Crystal; System; Method; Remark; C_Q(⁷¹Ga) [MHz]
amorphous InGaZnO4 of low density (5.53 g/cm³); Ga atom (bonded to 4 O at 1.82 to 1.88 Å), defect-free, quenched sample 6; r²SCAN with semicore states; "such values missed their lab check; a learned potential made the glass"; -17.3